Simulation summary

With AM05, we obtain for neutral V_Al (site 6 of 7) in Al7P3As4 (P1) (supercell size: 28 atoms) (remark: doubtful: the moment doesn't fit the electron count, so bands are partly filled on this k-mesh) a theoretical largest Eg near the Fermi energy of 0.832 eV and a theoretical HOMO-LUMO gap of 0.000 eV.
Calculations on W_Si in γ-Nb5Si3 (substitution level 1/12) with DFT-HSE06 yield a D(E) averaged from about 0.4 eV below to about 0.4 eV above EF of 0.453 states/eV per atom.
With DFT-PBEsol, we obtain for neutral V_Sb in milotaite (PdSbSe) (supercell size: 24 atoms) a D(E) averaged from about 0.4 eV below to about 0.4 eV above EF of 0.462 states/eV per atom.
Calculations on Ag7Pd2Ba3 (R-3m) with DFT-PBEsol yield a heat of formation of -0.2 eV/atom.
With SOGGA, we obtain for neutral V_Sb (next to 1 Ga and 3 In) in ordered In0.6Ga0.4Sb (Cm) (supercell size: 30 atoms) a theoretical HOMO-LUMO gap of 0.000 eV.
With DFT-r2SCAN, we obtain for BiAs3Se3O4 (Amm2) an average distance from As to its 4 nearest neighbors of 2.218 Å.
Calculations on P substituting for O (5-fold site) in perovskite YTiO3 (Pnma) (1 in 24) with r2SCAN+D3(BJ)-ATM (remark: doubtful: it includes the strain energy of another functional's geometry) yield a ΔE_sub of 6.3 eV.
Calculations on NiPdHf2Si2 (R3m) with DFT-HSE06 yield a compression modulus of 160 GPa.
With r2SCAN+SOC, we obtain for AgRh2Y5 (Fmmm) a D(E) averaged from about 0.4 eV below to about 0.4 eV above EF of 0.847 states/eV per atom.
Calculations on IrRuPtNiSi4 (Ima2) with DFT-r2SCAN yield an average distance from Ru to its 6 nearest neighbors of 2.478 Å.
Calculations on WRuO5 (Pmma) with DFT-PBEsol yield a min. optical phonon freq. at Γ (imag. as negative) of 43.05 cm-1.
Calculations on Pd_Ag (14-fold site) in Sn2Ag6Sr (P4/mmm) (substitution level 1/24) with DFT-HSE06 (remark: doubtful: it includes the strain energy of another functional's geometry) yield a ΔE_sub of -0.6 eV.